Calculated properties

V₂FeSi (vanadium iron silicide) (Ama2) by r2SCAN meta-GGA → elastic constant (C11) 330 GPa, elastic constant (C12) 86.2 GPa, elastic constant (C13) 86.4 GPa, elastic constant (C22) 328 GPa, elastic constant (C23) 129 GPa, elastic constant (C33) 329 GPa
Li2MgH4 (Pbam) by r2SCAN meta-GGA → nearest neighbours (Li–H) 1.89 Å, nearest neighbours (Mg–H) 1.94 Å
Ta₂Nb₂C₃ (tantalum niobium carbide) (C2/m) by r2SCAN meta-GGA → elastic constant (C44) 147 GPa, elastic constant (C55) 137 GPa, elastic constant (C66) 190 GPa, elastic constant (C15) 16.9 GPa, elastic constant (C25) 7.2 GPa, elastic constant (C35) 38.7 GPa
Yb₂Zn₃Ge₃ (ytterbium zinc germanide) (C2/m) by r2SCAN meta-GGA → electrons per atom (filled shells, Yb 5d) 2.1, band centre from the Fermi level (filled shells, Yb 5d) -4.04 eV, electrons per atom (filled shells, Yb 4f) 13.7, band centre from the Fermi level (filled shells, Yb 4f) -0.29 eV, electrons per atom (filled shells, Zn 3d) 9.9, band centre from the Fermi level (filled shells, Zn 3d) -7.72 eV
Zr₉Mo₄Pd intermetallic (P6₃/mmc) by r2SCAN meta-GGA → absorption of a small sphere in water (400 to 700 nm) 12 μm²/μm³, absorption of a small sphere in water (700 to 1350 nm) 3.6 μm²/μm³
TiMnRuAl intermetallic (F-43m) by r2SCAN meta-GGA → elastic constant (C11) 166 GPa, elastic constant (C12) 119 GPa, elastic constant (C44) 115 GPa
LiHF₂ (R-3m) by r2SCAN meta-GGA → distance to the next valence band 0.00 eV
TlBaPuCl₆ (thallium barium plutonium chloride) (Cc) by r²SCAN+U → field gradient Vzz (Tl) 1.36 ×10²¹ V/m², field gradient's asymmetry (Tl) 0.47, field gradient Vzz (Ba) 6.58 ×10²¹ V/m², field gradient's asymmetry (Ba) 0.17, quadrupole coupling size (Ba) 37.6 MHz, highest NQR line (Ba) 18.9 MHz
Cs₂AuPS₄ (Pbcm) by r²SCAN+rVV10 shifted to the HSE06 gap → refractive index at 589 nm (along a) 2.03, refractive index at 589 nm (along b) 2.27, refractive index at 589 nm (along c) 2.15
C₁₈H₁₈SiSn (P-1) by r²SCAN+rVV10 → field gradient Vzz (Sn) 2.81 ×10²¹ V/m², field gradient's asymmetry (Sn) 0.76, field gradient Vzz (Si) 1.11 ×10²¹ V/m², field gradient's asymmetry (Si) 0.89
RbAcSnS₃ (rubidium actinium tin sulfide) (P2₁/m) by r²SCAN+rVV10 → electron mass (along b) 0.19 m_e, electron mass (at 4° from a) 3.8 m_e, electron mass (at 4° from the normal to the ab plane) 12 m_e
VCo₂Ni intermetallic (P4/mmm) by r2SCAN meta-GGA → interband ε2 (3 eV) 27, interband ε2 (5 eV) 6.4